PBE run on CaPdTe [P63mc] finished: magnetic moment = 0.0 μ_B/atom